PBE+D3(BJ) run on Sn4Se5S3 (#8), +1.5% [001] uniaxial strain finished: distance from sulfur to the furthest atom in its first coordination sphere = 2.620 Å, mean ε_trans = -0.154 %